Computed values

formula; space group; functional; calculated bandgap [eV]
Ni2In3; P-3m1; HISS; 0.00